Simulation summary

Calculations on the reaction GaF$_{3}$(g) + Si$_{2}$Cl$_{6}$(g) → Ga(SiCl$_{3}$)F$_{2}$(g) + SiCl$_{3}$F(g) with ωB97X-D3(BJ) yield a R_Ga–F (reacting bond in reactant 1) of 1.73 Å, a Mayer bond order of the first reactant's reacting gallium–fluorine bond of 1.06, a Hirshfeld charge of Ga in the first reactant of 0.83 e, a d(Si–Si) of the reacting bond in the second reactant of 2.31 Å, a Mayer bond order of the reacting Si–Si bond in the second reactant of 0.90 and a Si Hirshfeld charge (reaction site, second reactant) of 0.24 e.